Formula & Space group & Case & Method & Remark & Result \\
\hline
intermetallic CoCuAl (110) surface & I4mm & 10.0 Å thick layer & WC & - & electronic DOS in a window of about ±0.2 eV centered on the Fermi energy 0.787 states/eV per atom \\
orthorhombic palladium diselenide (100) surface & Pbca & 12.6 Å thick layer & DFT (r2SCAN) & - & electronic DOS in a window of about ±0.2 eV centered on the Fermi energy 0.434 states/eV per atom \\
intermetallic Li$_2$AgSn (110) surface & Fm$\bar{3}$m & 8.9 Å thick layer & revPBE & doubtful & electronic DOS in a window of about ±0.2 eV centered on the Fermi energy 0.345 states/eV per atom \\
fcc Ir & Fm-3m & (001) surface, 11.5 Å film & DFT (r2SCAN) & - & electronic DOS in a window of about ±0.2 eV centered on the Fermi energy 0.892 states/eV per atom \\
elemental manganese (Mn) & Fm$\bar{3}$m & (311) facet, 13.6 Å thick layer & DFT (LDA) & doubtful & electronic DOS in a window of about ±0.2 eV centered on the Fermi energy 1.484 states/eV per atom \\
TiGeSi & F222 & - & DFT-PBE & - & electronic DOS in a window of about ±0.2 eV centered on the Fermi energy 0.357 states/eV per atom \\
titanium niobium oxide (TiNbO$_4$) & Cmmm & (010) facet, 13.4 Å thick layer & DFT (LDA) & - & electronic DOS in a window of about ±0.2 eV centered on the Fermi energy 0.570 states/eV per atom \\
Ru2FeSn & Fm-3m & (110) surface, 4.3 Å film & WC & - & electronic DOS in a window of about ±0.2 eV centered on the Fermi energy 1.422 states/eV per atom; spin polarisation in the vicinity of the Fermi level 18.47 %; largest local magnetic moment (spin contribution) 2.537 Bohr magnetons \\
intermetallic Fe$_3$Ni$_2$ (0001) surface & R$\bar{3}$m & 8.1 Å thick layer & vdW-DF2 & - & electronic DOS in a window of about ±0.2 eV centered on the Fermi energy 1.162 states/eV per atom; spin polarisation in the vicinity of the Fermi level -70.86 %; largest local magnetic moment (spin contribution) 3.108 Bohr magnetons \\
gamma''-Ni3Nb & I4/mmm & (100) surface, 3.6 Å film & DFT-PBEsol & - & electronic DOS in a window of about ±0.2 eV centered on the Fermi energy 1.567 states/eV per atom \\
indium metal (In) & Fm$\bar{3}$m & (110) facet, 10.1 Å thick layer & DFT-PBE & doubtful & electronic DOS in a window of about ±0.2 eV centered on the Fermi energy 0.520 states/eV per atom \\
lanthanum iridium germanide (LaIrGe$_3$) & I4mm & - & revPBE & - & electronic DOS in a window of about ±0.2 eV centered on the Fermi energy 0.307 states/eV per atom \\
vanadium disilicide (VSi$_2$) & - & (0001) film, thickness ~11 Å, Nb replacing the outermost V atoms & DFT (LDA) & doubtful & electronic DOS in a window of about ±0.2 eV centered on the Fermi energy 0.727 states/eV per atom \\
Au & Fm-3m & - & DFT (r2SCAN) & - & electronic DOS in a window of about ±0.2 eV centered on the Fermi energy 0.262 states/eV per atom; Fermi-surface average of v$_F$ 14.48 10⁵ m/s \\
intermetallic Nb$_3$Al$_8$ (110) surface & C2/m & 7.1 Å thick layer & DFT-PBE & - & electronic DOS in a window of about ±0.2 eV centered on the Fermi energy 0.584 states/eV per atom \\
elemental ruthenium (Ru) & - & (0001) facet, 8.5 Å thick layer & WC & - & electronic DOS in a window of about ±0.2 eV centered on the Fermi energy 1.200 states/eV per atom \\
intermetallic AgCu (001) surface & P4/nmm & 21.5 Å thick layer & DFT (r2SCAN) & - & electronic DOS in a window of about ±0.2 eV centered on the Fermi energy 0.280 states/eV per atom \\
LuAl3 & P63/mmc & (0001) surface, 9.2 Å film & DFT (LDA) & - & electronic DOS in a window of about ±0.2 eV centered on the Fermi energy 0.688 states/eV per atom \\
hafnium zirconium titanium nitride (HfZrTi$_2$N$_4$) & I4/mmm & (100) facet, 11.0 Å thick layer & DFT-PBE & - & electronic DOS in a window of about ±0.2 eV centered on the Fermi energy 0.395 states/eV per atom \\
cementite-type Pd$_3$P (010) surface & - & 3.7 Å thick layer & PW91 & - & electronic DOS in a window of about ±0.2 eV centered on the Fermi energy 0.773 states/eV per atom \\
tellurium (Te) & Pm$\bar{3}$m & (001) facet, 16.0 Å thick layer & DFT (LDA) & - & electronic DOS in a window of about ±0.2 eV centered on the Fermi energy 0.633 states/eV per atom \\
tantalum tungsten oxide (TaWO$_4$) & Cmmm & (100) facet, 14.0 Å thick layer & DFT-PBE & - & electronic DOS in a window of about ±0.2 eV centered on the Fermi energy 0.467 states/eV per atom \\
intermetallic Ag$_2$CuAl (010) surface & Cm & 7.4 Å thick layer & DFT-PBEsol & - & electronic DOS in a window of about ±0.2 eV centered on the Fermi energy 0.353 states/eV per atom \\
lanthanum ruthenium phosphide (LaRu$_2$P$_2$) & I4/mmm & - & DFT-PBEsol & - & electronic DOS in a window of about ±0.2 eV centered on the Fermi energy 0.497 states/eV per atom \\